| crystal | space group | system | functional | remark | result |
|---|---|---|---|---|---|
| α-cristobalite SiO2(101) with 4.9 single silanols per nm² | - | Si atom (in C2H7O3Si; bonded to 3 O, and to O of the surface) of the adsorbed product of the step O-Si(nPr)(OMe)2* + H2O → O-Si(OH)(OMe)2* + C3H8 (earlier: Si(nPr)(OMe)3 binds at O-H and loses OMe as MeOH), coverage 0.61 per nm² | r2SCAN on r2SCAN+rVV10 geometries | the product may have lower forms | Bader charge on Si in the ground state 3.21 e; Bader atomic charge q(Si) in the core-hole final state, hole charge counted 3.45 e; Bader electrons gained by the adsorbate upon core-hole creation (overestimates the charge transfer) 0.22 |
| beta-Si3N4 | P63/m | Ge on N's site, charge +3, on the N site with 3 Si at 1.73 to 1.74 Å, atom: Si with 3 N at 1.71 to 1.75 Å, 1.7 Å from the defect | DFT (r2SCAN) | the vacancy's electrons may be shared out unevenly | ground-state Bader charge of Si 2.39 e; defect-induced change in the Bader charge on silicon -0.72 e |
| bare (100)-oriented silicon surface with asymmetric dimers in a primitive (2×2) pattern | - | surface Si atom (bonded to 3 Si, and to C of the adsorbate; 0.2 Å below the adsorbate-free surface's top heavy atom; one of 2 alike) beside reacted InMe3 (split into CH3In (on Si) and 2 × CH3 (on Si)), θ = 0.85 nm⁻² | r2SCAN on r2SCAN+rVV10 geometries | other products may be lower | Bader charge on Si in the ground state 0.74 e; Bader atomic charge q(Si) in the core-hole final state, hole charge counted -0.65 e; initial-state ΔBE(Si 2p3/2) range across like atoms (max − min) 0.18 eV |